1. monoclinic HfO₂ in No. 14, As_O defect, charge 0, spin 1/2, on the O site with 3 Hf at a mean 2.08 Å, about C1 symmetry, nucleus: O with 4 Hf at 2.16 to 2.24 Å, 2.79 Å from the atom with the most spin: HSE (remark: this charge is never the stable one) site-projected net spin of p character (PAW sphere) 0.049 electrons
2. diamond cubic Si in Fd-3m, interstitial Al, charge +1, no free-carrier scattering: r2SCAN + T-matrix and Boltzmann transport (remark: this method missed its lab check on dopants that give free carriers) lattice thermal conductivity (LTC) with 1 × 10^17 defects/cm^3 at room temperature 165 W/m·K, phonon thermal conductivity at room temperature and a defect density of 1 × 10¹⁸ cm⁻³ 163 W/m·K, lattice heat conductivity for 1 × 10¹⁹ defects per cubic centimeter at room temperature 152 W/m·K, κ_latt(300 K) at a defect concentration of 1×10²⁰ cm⁻³ 107 W/m·K, κL at room temperature with 1 × 10²¹ defects/cm³ 51.4 W/m·K